First-principles data

| Crystal | Symmetry | Case | Theory | Surface energy γ [J m-2] |
|---|---|---|---|---|
| Lu2FeIr5B2 | P4/mbm, No. 127 | (310)-oriented surface | r2SCAN | 2.5 |